{"formula": "CaPdNiP2", "sg": "I-4m2", "case": "(100) slab, 8.0 Å thick film", "xc": "HISS", "remark": "doubtful: it includes the strain energy of another functional's geometry", "surface energy [J/m²]": 1.08}
{"formula": "Pb6Se5Te", "sg": "Pmmm", "case": "Br(Se) (site 2 of 3), 1-in-20 replacement", "xc": "r2SCAN", "remark": "doubtful: the k-mesh, or the interpolation on it, may be too coarse", "substitution energy [eV]": -0.29}
{"formula": "Pd9Al2Bi", "sg": "P4/mmm", "case": "Ag(Pd) (site 1 of 4), 1-in-36 replacement", "xc": "HSE06", "density of states within about 0.4 eV of the Fermi level [states/eV per atom]": 0.376}
{"formula": "CrRu2", "sg": "Pnma", "xc": "PBEsol", "formation energy [eV per atom]": 0.08}
{"formula": "Ba3Ga2Si4", "sg": "C2/m", "xc": "PBEsol", "remark": "without LO-TO splitting", "highest zone-center phonon [cm⁻¹]": 409}
{"formula": "Ba2Sr7", "sg": "P-3m1", "case": "(0001) slab, 12.3 Å thick film", "xc": "PBEsol", "remark": "doubtful", "density of states within about 0.2 eV of the Fermi level [states/eV per atom]": 1.413}
{"formula": "Ti5V3C2N2", "sg": "Cm", "case": "O substituting for C (next to 3 Ti and 3 V), 1 in 4", "xc": "r2SCAN", "density of states within about 0.4 eV of the Fermi level [states/eV per atom]": 0.614}
{"formula": "Sc3TiN4", "sg": "Cmmm", "case": "O(N) (next to 5 Sc and 1 Ti), 1-in-16 replacement", "xc": "r2SCAN", "lattice constant a [Å]": 6.253, "lattice constant b [Å]": 8.851, "lattice constant c [Å]": 3.118, "mean distance from the doped site to its 6 nearest neighbours [Å]": 2.254, "change in volume per atom [%]": -0.055}
{"formula": "B4PAs2Sb", "sg": "R3m", "case": "(11-20) slab, 8.5 Å thick film", "xc": "HSE06", "calculated band gap [eV]": 0.97}
{"formula": "ZrCuSiP", "sg": "P4/nmm", "case": "neutral Si vacancy, 32-atom cell, from the pure elements", "xc": "LDA", "remark": "doubtful: it includes the strain energy of another functional's geometry", "formation energy [eV]": 2.24}
{"formula": "Na2LiIrCl6", "sg": "R3", "case": "neutral H(i), 40-atom host supercell", "xc": "v2-sregTM", "net spin moment of the cell [μB]": 1, "largest spin moment on one atom [μB]": 0.574}
{"formula": "Sn2Ge2SeTe3", "sg": "R3m", "case": "Li(Ge) (next to 3 Se and 3 Te), 1-in-8 replacement", "xc": "HSE06", "remark": "doubtful: it includes the strain energy of another functional's geometry", "substitution energy [eV]": -1.79}